Calculated properties

Within HSE06 on r²SCAN geometries, an O atom (neighbours Ga at 1.84 Å (which has 4 O), Zn at 1.91 Å (4 O), Zn at 2.01 Å (3 O); 3.02 Å from the defect) at interstitial H (charge -1; as H on metal; nearest metals Zn at 1.7 Å, Zn at 1.8 Å, Ga at 3.3 Å, In at 3.5 Å and In at 3.6 Å) in amorphous InGaZnO4 of low density (5.24 g/cm³) (remark: such values missed their lab check; a learned potential made the glass; usually not the lowest form at this charge; includes a lasting rearrangement of the glass) is found to have a ¹⁷O C_Q of 4.30 MHz and a quadrupolar asymmetry of 0.40.